Computed values

* the aqueous cleavage of the Zr-N bond of Zr(OH)3-NHZr(OH)3 (a cluster model of the oxidised surface of a nitride of Zr) by water, 3 further explicit waters, in pure water, hydrolysis: B3LYP-D4/C-PCM (remark: this method missed its lab check; rough, as its top isn't a saddle; the metal has fewer neighbors than in many solids, so may react far more easily than its film; the metal may hold too few waters; ωB97M-V's barriers on metals are below measured ones; forms with a further bridge, which can be much lower, were left out) increase in Gibbs energy at 25 °C across the pair of points setting the barrier in ωB97M-V 49.4 kJ/mol
* wurtzite GaN (P63mc), Li on Ga's site next to Sc on Ga's site, net spin 2 μB at charge 0 and 1 μB at charge -1: HISS (remark: the spin is unsure; from an extrapolated curve; such barriers missed their lab check, and real ones can be far lower) Eb,n (classical, CC diagram, q = 0 before capture) 1.24 eV, ΔEb for hole capture, q = -1 (classical, from potential energy curves along the configuration coordinate) 0.03 eV